Calculated properties

formula	space group	system	method	result
trigonal ordered Hf₂BiSb₀.₅P₀.₅	P3̄m1	Zr at the Hf position (Zr_{Hf}) (3-fold site), 6.25% Zr substitution	mTASK	DOS within ~0.4 eV of E_F 0.251 states/eV per atom
tetragonal Al₃CuNiCo	P4mm	Au at the Ni position (Au_{Ni}), 1 in every 4 substituted	HSE06 hybrid DFT	DOS within ~0.4 eV of E_F 0.228 states/eV per atom; degree of spin polarisation around E_F -11.82 %; total spin magnetic moment of the cell 3.242 Bohr magnetons; largest local magnetic moment (spin contribution) 1.216 Bohr magnetons
tetragonal ZnScY₂	P4mm	neutral interstitial Zn (Znᵢ), 32 atoms per supercell	N12	DOS within ~0.4 eV of E_F 1.258 states/eV per atom
NiAs-type scandium monotelluride	-	Mg at the Sc position (Mg_{Sc}), 25% Mg substitution	HSE06 hybrid DFT	DOS within ~0.4 eV of E_F 0.431 states/eV per atom
cubic RhRuZrMg	F4̄3m	Fe at the Rh position (Fe_{Rh}), 1 in every 8 substituted	DFT (PBEsol)	DOS within ~0.4 eV of E_F 0.642 states/eV per atom; degree of spin polarisation around E_F -16.24 %; largest local magnetic moment (spin contribution) 1.803 Bohr magnetons
HfMoS2Te2	P-6m2	-	DFT-LDA	DOS within ~0.4 eV of E_F 0.513 states/eV per atom
Ti4RuNi3Si4	Pm	Bi substituting for Si (site 4 of 4), 1 in 8	r2SCAN meta-GGA	DOS within ~0.4 eV of E_F 0.624 states/eV per atom
tetragonal HgInPd₁₀Se₂	I4/mmm	-	LAK	DOS within ~0.4 eV of E_F 0.320 states/eV per atom
Ca2RhPt3Sn4	P-4m2	-	HISS	DOS within ~0.4 eV of E_F 0.337 states/eV per atom
monoclinic Sc₈As₃Se₄	C2/m	S at the Se position (S_{Se}) (site 1 of 3), 12.5% S substitution	DFT-LDA	DOS within ~0.4 eV of E_F 0.493 states/eV per atom
tetragonal SnInLa₁₄	P4/mmm	neutral La monovacancy (V_{La}) (site 2 of 5), 32 atoms per supercell	DFT (PBEsol)	DOS within ~0.4 eV of E_F 1.369 states/eV per atom
trigonal ordered W₀.₅Mo₀.₅CuAl₄	P312	-	HSE12s+SOC	DOS within ~0.4 eV of E_F 0.423 states/eV per atom